Calculations on InNb6Zn (space group Cmmm, no. 65) with r²SCAN yield a colour CIELAB (L*) of 82, a colour CIELAB (a*) of -1, a colour CIELAB (b*) of 5 and a colour CIELAB (C*) of 5.

With r²SCAN, we obtain for HfZr2Ir3 (space group Immm) a resistivity times mean free path along worst axis of 48.5 ×10⁻¹⁶ Ω m².

With r2SCAN+rVV10, we obtain for Cs2BrF (space group P4/nmm) a mean Bader charge (Cs) of 0.86 e, a mean Bader charge (Br) of -0.84 e and a mean Bader charge (F) of -0.88 e.

Calculations on FeRhScZr (space group P4mm, no. 99) with r²SCAN yield a states at the Fermi level of 0.30 per eV per atom.

Calculations on Au2SbSr (space group Cmcm, no. 63) with r²SCAN yield a colour CIELAB (L*) of 76, a colour CIELAB (a*) of -2, a colour CIELAB (b*) of -5 and a colour CIELAB (C*) of 5.

With r²SCAN, we obtain for Hf2Te (space group C2/m) a mean Bader charge (Hf) of 0.60 e and a mean Bader charge (Te) of -1.21 e.

Calculations on F8Na2PtRb (space group P2/m, no. 10) with r2SCAN shifted to the HSE06 gap yield a refractive index at 589 nm (at 5° from c) of 1.47, a refractive index at 589 nm (along b) of 1.50 and a refractive index at 589 nm (nearly perpendicular to the bc plane) of 1.60.

With r²SCAN, we obtain for Pt6ScU (space group P4/mmm, no. 123) an energy of formation of -1.0 eV/atom.

With r2SCAN+rVV10, we obtain for Ce2PuRb3Se6 (space group C2/m, no. 12) an electron density of states mass of 12 m_e, an effective density of conduction states at 300 K of 1e+21 per cm³, a distance to the next conduction band of its spin of 0.06 eV, a distance to the conduction bottom of the other spin of 0.79 eV, a hole density of states mass of 16 m_e and an effective density of valence states at 300 K of 1.5e+21 per cm³.

Calculations on ordered Sr0.5Ca0.5SnO3 (space group Pmn2_1, no. 31) with r²SCAN yield an electron density of states mass of 0.39 m_e, an effective density of conduction states at 300 K of 6.2e+18 per cm³, a distance to the next conduction band of 2.56 eV, a hole mass of 3.0 m_e, a hole density of states mass of 4.6 m_e and an effective density of valence states at 300 K of 2.5e+20 per cm³.

With r2SCAN+rVV10 shifted to the HSE06 gap, we obtain for Fr5H8Rb3 (space group R-3m, no. 166) a refractive index at long wavelengths of 1.75, an electronic permittivity of 3.05, a refractive index at 589 nm of 1.82, a birefringence at long wavelengths of 0.002, a birefringence at 589 nm of 0.004 and a Abbe number of 12.

With r2SCAN+U, we obtain for F4Na2Ni (space group Pbca, no. 61) a volume of 12 Å³/atom.